Calculated properties

r2SCAN meta-GGA gives a Si dangling bond (backed by three Si, a centre of the Pb family) with added H near the interface of Si2N2O on a Si(001) substrate (0.9 Å on the silicon side of interface no. 1) (remark: one site in one model; a lower structure may be missing; the same calculation in HSE06 missed its lab check) a binding energy ΔE_b at E_F − E_V(Si) = 0 (reference: H interstitial 8.4 Å into the Si, positive for a bound state) of 1.93 eV, a binding energy E_B (reference: H interstitial 8.4 Å into the Si, E_F = (E_C + E_V)/2 in Si, positive means bound) of 2.31 eV and an E_bind w.r.t. interstitial H lying 8.4 Å into the Si (ε_F = E_CBM of Si, positive if exothermic) of 2.37 eV.